Sr3Pd3Si [P-1, no. 2], neutral strontium vacancy (next to 5 Pd and 3 Si), supercell size: 28 atoms, reference: pure elements by PBEsol => formation energy E_f 2.30 eV
silver(II) sulphate [I-4, no. 82] by PBEsol => computed VBM–CBM gap 0.00 eV
Ti3AlC [C2/m, no. 12] by BEEF-vdW => electronic DOS in a window of about ±0.4 eV centered on the Fermi energy 0.710 states/eV per atom
Ca3Au8Sn3 [P-1, no. 2], neutral antisite tin on the calcium sublattice (next to 12 Au and 4 Sn), supercell size: 28 atoms, reference: pure elements by r²SCAN+SOC (remark: doubtful: it includes the strain energy of another functional's geometry) => formation energy E_f 2.77 eV